DFT results

Within r2SCAN+rVV10, an isolated Ag adatom on Pt(111) (remark: the program warned about an electronic state) is found to have a nearest-neighbour distance to Pt at the saddle point for the most facile hop of 2.64 angstrom, a height above the topmost atom of the clean surface at the saddle point of the lowest-barrier hop of 2.16 angstrom, a Bader charge at the transition state of the lowest-barrier hop of 0.34 e and an abs(ms) of the adatom from Hirshfeld partitioning, saddle point of the lowest-barrier hop of 0.00 Bohr magnetons.